Calculated properties

1. ScHf3Zn4 in Pmmm: DFT-r2SCAN mean Bader atomic volume of scandium 11.8 Å³, mean Bader atomic volume of hafnium 17.0 Å³, mean Bader atomic volume of zinc 19.9 Å³
2. LiHBrCl in Cm: r2SCAN+rVV10 mean Bader atomic volume of lithium 3.8 Å³, mean Bader atomic volume of hydrogen 3.8 Å³, mean Bader atomic volume of bromine 42.7 Å³, mean Bader atomic volume of chlorine 36.2 Å³
3. CuHg(SeO3)2 in P21/c: r2SCAN+U mean Bader atomic volume of copper 10.9 Å³, mean Bader atomic volume of mercury 19.2 Å³, mean Bader atomic volume of selenium 16.0 Å³, mean Bader atomic volume of oxygen 14.3 Å³
4. Ba2CuGa in P21/m: DFT-r2SCAN mean Bader atomic volume of barium 33.7 Å³, mean Bader atomic volume of copper 28.9 Å³, mean Bader atomic volume of gallium 35.3 Å³
5. CsMgH3 in Pmmn: DFT-r2SCAN mean Bader atomic volume of cesium 36.8 Å³, mean Bader atomic volume of magnesium 6.0 Å³, mean Bader atomic volume of hydrogen 14.6 Å³
6. PtTeS in P3m1: r2SCAN+rVV10 mean Bader atomic volume of platinum 18.9 Å³, mean Bader atomic volume of tellurium 24.0 Å³, mean Bader atomic volume of sulfur 20.0 Å³
7. SrF in Fddd: DFT-r2SCAN mean Bader atomic volume of strontium 29.3 Å³, mean Bader atomic volume of fluorine 16.9 Å³
8. MgCuIn in P-62m: DFT-r2SCAN mean Bader atomic volume of magnesium 6.5 Å³, mean Bader atomic volume of copper 21.7 Å³, mean Bader atomic volume of indium 26.1 Å³